Simulation summary

| formula | space group | functional | remark | result | measured |
|---|---|---|---|---|---|
| MgHf<sub>5</sub> | P-62m | DFT-r2SCAN | metallic, and in good metals electrons carry most of the heat | Pugh's ductility index (B/G) 1.66; speed of longitudinal sound waves 3.93 km/s; S-wave velocity V<sub>S</sub> 2.27 km/s; mean sound velocity v<sub>m</sub> 2.52 km/s; θ<sub>D</sub> 268 K; minimal lattice thermal conductivity (k<sub>min</sub>) 0.60 W/m-K | - |
| Ba<sub>2</sub>NiIr<sub>3</sub>O<sub>12</sub> | C2/m | r²SCAN+U | - | mean Ba Bader volume 26.4 Å^3; mean Ni Bader volume 6.8 Å^3; mean Ir Bader volume 10.9 Å^3; mean O Bader volume 12.2 Å^3 | - |
| ZnSnP4O12 | C2/c | DFT-r2SCAN | - | electron effective mass m<sub>n</sub>* (density of states) 2.7 m0; effective density of states in the conduction band at 300 K 1.1e+20 cm⁻³; energy separation between the two lowest conduction bands 0.12 eV; hole effective mass 9.4 m0; valence-band density-of-states effective mass 7.4 m0; effective density of states in the valence band at 300 K 5e+20 cm⁻³ | - |
| ZnAs<sub>2</sub>O<sub>4</sub> | P2<sub>1</sub>/c | DFT-r2SCAN | - | r²SCAN energy gap without spin-orbit interaction 3.98 eV | - |
| alpha-Cu(IO<sub>3</sub>)<sub>2</sub> | - | r²SCAN shifted to the HSE06 gap | - | refractive index n<sub>b</sub> at 589 nm 1.90; 589 nm refractive index for polarization 30° off the c-axis 2.08; refractive index at 589 nm for light polarized at 37° to a 2.13 | refractive index 1.88 (α, single crystal, at 589 nm, least principal value) |
| Mg<sub>2</sub>Ag<sub>2</sub>In | C2/c | DFT-r2SCAN | - | principal EFG component V<sub>zz</sub> at the In site -4.51 ×10²¹ V/m²; η<sub>Q</sub>(In) 0.86; magnitude of the In quadrupole coupling constant 84.2 MHz; highest zero-field quadrupole resonance frequency of the In nuclei 13.1 MHz | - |
| SrInSn<sub>4</sub> | F-43m | DFT-r2SCAN | - | mean Sr Bader volume 21.5 Å^3; mean In Bader volume 31.6 Å^3; mean Sn Bader volume 30.9 Å^3 | - |
| ZrTaSb | I4/mmm | DFT-r2SCAN | - | ε<sub>1</sub> at 633 nm 4.4; ε<sub>2</sub> at 633 nm 25 | - |